First-principles data

r2SCAN+rVV10 run on HgCdTe2(10-10) slab (space group P3m1, #156), HgTe-terminated, with CdTe beneath, from the bulk band edges finished: E_vac − E_CBM = 5.10 eV
r²SCAN run on ScRhZn4(1 1 1) slab (space group F-43m, #216), Sc-terminated, with Zn beneath, from the bulk band edges finished: E_vac − E_CBM = 2.89 eV